Computed values

LaCu7O12 in Im-3
functional: r2SCAN+D3(BJ)
density of states within about 0.4 eV of the Fermi energy: 0.371 states/eV per atom